According to HISS, OsGe [P213] has a theoretical E_gap of 1.2 eV. At the MACE-MPA-0 (machine-learned potential) level, rhombohedral Al1 Cd3 O6 Sc1 [R3m] shows a cell volume per atom of 14 Å3/atom. At the LAK level, rhombohedral Al1 B4 N3 P2 [R3m] (under biaxial strain of -3% in the (0001) plane) shows a theoretical minimum vertical band gap of 1.482 eV. At the PET-MAD-S 1.6+D3(BJ) (machine-learned potential) level, MgBiSbF8 [Cm] shows a formation energy from the elements of -2.9 eV per atom. According to HSE03, LaPtAs [I41md] has a bulk modulus K of 114 GPa. At the r²SCAN level, Be2RuH6 [Fm-3m] shows a formation energy from the elements of 0.1 eV per atom. According to GGA-PBEsol, orthorhombic ordered Ni3Sb0.5As0.5 [Cmmm] has a density of states N(E) averaged over approximately E_F ± 0.2 eV of 0.847 states/eV per atom, a shear modulus (VRH average) of 42.45 GPa, a Young's modulus E in the Hill approximation of 118.8 GPa, a ν_H of 0.400, an isotropic aggregate V_P of 5.127 km/s and a polycrystalline transverse sound velocity of 2.095 km/s. According to GGA-PBEsol, monoclinic K2 Mg1 S4 Zr1 [P2/m] has a formation energy from the elements of -1.5 eV per atom. According to GGA-PBEsol, In3P2As [C2/m] (remark: doubtful) has a CBM effective mass of 0.04 mₑ. According to DFT-LDA, rhombohedral ordered Mg0.25Cd0.25Zn0.5S [R3m] has a CBM effective mass of 0.18 mₑ. According to DFT-LDA, monoclinic Br1 C1 Cl1 N2 Sr2 [Cm] has a formation energy from the elements of -1.7 eV per atom. At the PET-MAD-S 1.6 (machine-learned potential) level, VZn [P21/m] (remark: without LO-TO splitting) shows a highest optical phonon frequency at Γ of 293 cm^-1. According to GGA-PBEsol, tetragonal Al4 Au1 Cu3 [P4/mmm] (remark: without LO-TO splitting) has a highest optical phonon frequency at Γ of 303 cm^-1. According to DFT-LDA, orthorhombic Al2 Rh1 Ru2 Ti1 [Cmmm] (uniaxial strain ∥ [010]: +2.4%, transverse dimensions constant) has a density of states N(E) averaged over approximately E_F ± 0.2 eV of 0.428 states/eV per atom. According to GGA-PBEsol, trigonal As2 Ga1 In2 N1 [P3m1] has a bulk modulus K of 73 GPa. According to PBEsol+DMFT, Mn2PtNi9 [P-3m1] has a highest long-lived on-site d-electron moment in the paramagnetic (PM) phase of 3.635 μ_B and a maximum equal-time d-shell moment of 3.773 μ_B. According to r²SCAN, ScAuAg [I4mm] has a cell volume per atom of 18 Å3/atom. At the rigid-ion Morse (force field) level, MgZn7O8 [P3m1] (-1.5% biaxial strain in the (0001) plane) shows an E_strain of 3.153 meV/atom and an average in-plane stress (tensile positive) of -2.965 GPa. At the GGA-PBEsol level, MgPtPd2 [P4/mmm] (-2% biaxial strain in the (001) plane) (remark: without LO-TO splitting) shows a highest optical phonon frequency at Γ of 287 cm^-1. According to GGA-PBEsol, hexagonal C1 Ge1 Ta1 Zr1 [P-6m2] (lattice parameters set to HfZrCGe values) has a density of states N(E) averaged over approximately E_F ± 0.2 eV of 0.570 states/eV per atom. At the evGW0@r2SCAN level, ZrRu2Si [Fm-3m] (-3% uniaxial strain along [001], other dimensions held) shows a theoretical E_gap of 0.4 eV. At the PET-OMAD-S (machine-learned potential) level, rhombohedral Al1 B1 Ga4 N6 [R3] (pressure: 2 GPa) shows a cell volume per atom of 10 Å3/atom. According to r²SCAN, hexagonal Al1 Pt1 Zr1 [P6_3/mmc] (remark: without LO-TO splitting) has a highest optical phonon frequency at Γ of 326 cm^-1. At the r²SCAN level, rhombohedral Ba2 I6 K1 Tl1 [R3] shows a lowest ω_opt(Γ) (< 0 if imaginary) of 23.22 cm^-1, a mean clamped-ion dielectric constant of 3.197, a long-wavelength index of refraction (isotropic average) of 1.788 and an extraordinary minus ordinary refractive index of -0.017.